Simulation summary

Crystal & Space group & Method & Remark & Net magnetic moment [μB per atom] \\
\hline
LiIn2AsSe2 & I-4m2 & r²SCAN+rVV10 & - & 0.00 \\
pyrite-type CdS2 & Pa-3 & HSE06 & - & 0.00 \\
Y$_7$GaNb$_8$O$_{32}$ & P1 & r²SCANh & - & 0.00 \\
Mg2Al2Ti5O15 & C2/m & r2SCAN & - & 0.00 \\
Na$_2$MnAs$_2$ & Ibam & r2SCAN & - & 0.60 \\
ScIn$_3$Te$_6$ & R3 & r²SCAN+rVV10 & - & 0.00 \\
melilite-type Sr$_2$MgSi$_2$O$_7$ & - & r2SCAN & - & 0.00 \\
TaFeGe & Pnma & r2SCAN & - & 0.00 \\
Ag$_2$CdSiTe$_3$Se & Cm & r2SCAN & - & 0.00 \\
Ho$_4$Ni$_{10}$Al$_{21}$ & C2/m & r2SCAN & 4f moments left out & 0.00 \\
SrMoO$_3$ & C2/m & r²SCAN+U & - & 0.00 \\
NaErGeO4 & Pnma & r2SCAN & 4f moments left out & 0.00 \\